{"compound": "CdBa5O6", "space_group": "#47", "method": "SevenNet-l3i5 (machine-learned potential)", "ω_max(Γ) of the simulation cell [1/cm]": 396.5}
{"compound": "CsSrBrCl2", "space_group": "P4mm", "method": "PBEsol+SOC", "remark": "doubtful: it includes the strain energy of another functional's geometry", "ΔH_mix relative to CsSrCl3 (Cm) and CsSrBr3 (Cm) [meV/atom]": -4.838}
{"compound": "Cr3InO4Cl4", "system": "two-dimensional (2D) nanosheet", "method": "HSE03", "remark": "doubtful", "conduction band minimum below the vacuum level [eV]": 4.17}
{"compound": "NiFe2Ir", "space_group": "#123", "method": "DFT-r2SCAN", "remark": "doubtful: the average over energy may be far from the value at the Fermi level itself, and can even change the other way", "density of states within about 0.4 eV of the Fermi energy [states/eV per atom]": 0.746, "spin polarization near the Fermi level [%]": -63.37}
{"compound": "GaInS2", "space_group": "#160", "system": "two-dimensional (2D) nanosheet, layer number N = 1", "method": "PBEsol+D3", "remark": "doubtful", "conduction band minimum below the vacuum level [eV]": 4.12}
{"compound": "LaNbO4", "space_group": "I41/a", "system": "(001) surface, 5.9 Å film", "method": "PBE0@PBE", "conduction band minimum below the vacuum level [eV]": 1.33}
{"compound": "Be2CaGe2", "space_group": "#129", "system": "(100) surface, 4.0 Å thick", "method": "PBE+D3(BJ)", "WF [eV]": 3.80}
{"compound": "ZrBaTe6", "space_group": "#38", "system": "neutral Te vacancy (site 1 of 6), 32-atom supercell", "method": "DFT (LDA)", "density of states within about 0.4 eV of the Fermi energy [states/eV per atom]": 0.406}